SiH2I2(a) → SiHI2(a) + H(a) step on the C49-TiSi2(021) slab terminated by Si (bulk cell with a < c < b) by rev-vdW-DF2 (remark: this method missed its lab check; it probably has a faster way to split; the saddle is mainly another motion than the bond's breaking; further bonds break past the saddle) => activation energy from the adsorbed reactant 0.16 eV, E_TS relative to the gas-phase reactant -0.34 eV
the reaction CH3C(O)2CHC(CH3)O* → CH3C(CH)O* + CH3C(O)O* on Rh(111) by RPBE//rev-vdW-DF2 => activation energy from the adsorbed reactant 0.00 eV
Ru(10-11): H2* → 2 H* by RPBE//rev-vdW-DF2 (remark: it probably has a faster way to split) => activation energy from the adsorbed reactant 0.04 eV, E_TS relative to the gas-phase reactant -0.28 eV
CH3C(CH)CH2* dissociation to CH3C(CH)CH* + H* on the RhAl(110) surface exposing both Al and Rh by optB88-vdW//rev-vdW-DF2 (remark: the same calculation in rev-vdW-DF2 missed its lab check) => activation energy from the adsorbed reactant 0.60 eV
the reaction CHCHO* → C2H2* + O* on Mo(111) by RPBE//rev-vdW-DF2 => activation energy from the adsorbed reactant 0.96 eV
dissociation step *Ni(CO)4 → *Ni(CO)3 + *CO on the (110) facet of NiAl terminated by both Al and Ni by r2SCAN+rVV10//rev-vdW-DF2 (remark: the same calculation in rev-vdW-DF2 missed its lab check) => activation energy from the adsorbed reactant 0.20 eV, E_TS relative to the gas-phase reactant -0.58 eV
loss of one O atom from adsorbed NiO(CH2CHCH2) to the Ni(111) surface, leaving Ni(CH2CHCH2)* and O* by r2SCAN+rVV10//rev-vdW-DF2 (remark: the same calculation in rev-vdW-DF2 missed its lab check; the saddle has no imaginary mode on a rigid slab) => activation energy from the adsorbed reactant 0.52 eV
SiClN(CH3)2* → N(CH3)2* + SiCl* over the Si-terminated (011) facet of IrSi (b < a < c) by RPBE//rev-vdW-DF2 => activation energy from the adsorbed reactant 0.60 eV
loss of one H atom from adsorbed CH2CCH2 to the Cu(111) surface, leaving CH2CCH* and H* by optB88-vdW//rev-vdW-DF2 (remark: the same calculation in rev-vdW-DF2 missed its lab check) => activation energy from the adsorbed reactant 1.19 eV, E_TS relative to the gas-phase reactant 0.61 eV
Ir(CH2CHCH2)2(CH2CHCH)* dissociation into Ir(CH2CHCH2)2* and CH2CHCH* on Ir(211) by rev-vdW-DF2 (remark: this method missed its lab check) => activation energy from the adsorbed reactant 0.20 eV
CH3CN* dissociation to CH2CN* + H* on the TiN(100) surface exposing both N and Ti by rev-vdW-DF2 (remark: this method missed its lab check) => activation energy from the adsorbed reactant 1.08 eV, E_TS relative to the gas-phase reactant 0.40 eV
SiFI(a) → SiI(a) + F(a) on the Si-terminated (112) face of the tetragonal polymorph of WSi2 by optB88-vdW//rev-vdW-DF2 (remark: the same calculation in rev-vdW-DF2 missed its lab check) => activation energy from the adsorbed reactant 0.75 eV